Computed values

According to harmonic transition-state theory on RPBE//rev-vdW-DF2, Si₂H₆* → SiH₃SiH₂* + H* on Ru(0001) precovered with 11.8 Si/nm² (slab cell with a surface area of 1.02 nm²) (remark: the layer has a lower arrangement that the search missed; the reactant is unbound in this method, so this means little) has a 200 °C forward rate constant, log10(k/s⁻¹) of 9.5, a 300 °C forward rate constant, log10(k/s⁻¹) of 9.9 and a 400 °C forward rate constant, log10(k/s⁻¹) of 10.2.

At the harmonic transition-state theory on r2SCAN+rVV10//rev-vdW-DF2 level, the reaction SiH4* + Cl* → SiH3* + HCl* on Si-terminated NiSi2(111) (remark: the same calculation in rev-vdW-DF2 missed its lab check on barriers; only an estimate, as no saddle converged) shows a log10(kf/s⁻¹) at 200 °C, per site at unit coverages of -1.7, a log10(kf/s⁻¹) at 300 °C, per site at unit coverages of 0.6, a log10(kf/s⁻¹) at 400 °C, per site at unit coverages of 2.1 and a log10(k_rev/s⁻¹) at 300 °C, per site at unit coverages of 5.9.

At the harmonic transition-state theory on rev-vdW-DF2 level, the surface reaction MoI₂(ads) → MoI(ads) + I(ads) on the Mo/N-terminated (001) plane of β-Mo₂N (remark: this method missed its lab check on barriers; the program warned about an electronic state) shows a 200 °C forward rate constant, log10(k/s⁻¹) of 11.7, a 300 °C forward rate constant, log10(k/s⁻¹) of 11.9 and a 400 °C forward rate constant, log10(k/s⁻¹) of 12.0.

According to harmonic transition-state theory on RPBE//rev-vdW-DF2, the reaction CCHCHCCHC* → CCHCHC* + CHC* on Rh(111) precovered with 6.0 O per nm² (1.01 nm² cell) has a 200 °C forward rate constant, log10(k/s⁻¹) of -7.1, a 300 °C forward rate constant, log10(k/s⁻¹) of -3.5, a 400 °C forward rate constant, log10(k/s⁻¹) of -1.0 and a log10(k_rev/s⁻¹) at 300 °C, per site at unit coverages of 5.7.